DFT results

Within RPBE//rev-vdW-DF2, the reaction Cu(Cp)* → Cu(cyclo[CCHCHCHCH])* + H* on Cu(111) (remark: this method puts whole depositions too far uphill; an adsorbate's ring lies on the surface, and has nearly left its metal) is found to have a reaction energy (each species adsorbed separately) of 1.43 eV. the surface reaction CH2CHCH_ads → C2H2_ads + CH2_ads at the Co/Si-terminated (110) surface of CoSi2 was studied in optB88-vdW//rev-vdW-DF2 (remark: not checked against measurements), where its reaction energy (each species adsorbed separately) equals 0.00 eV. the reaction AlH(CH3)2* → AlH(CH3)* + CH3* on Al-terminated Al3Ti(110) whose surface already holds 3.6 N(CH3)2 per nm² (in-plane cell area 1.4 nm²) was studied in RPBE//rev-vdW-DF2 (remark: this method puts whole depositions too far uphill; the layer rearranges into a higher form than its reference, and a lower one may exist; an adsorbed state may be short-lived; it may split as it lands), where its reaction energy (each species adsorbed separately) equals -0.51 eV. the reaction SiH2SiH2* → 2 SiH2* on Sc/Si-terminated ScSi(010) (axes c < a < b) was studied in r²SCAN+rVV10//rev-vdW-DF2 (remark: not checked against measurements), where its reaction energy (each species adsorbed separately) equals 0.05 eV.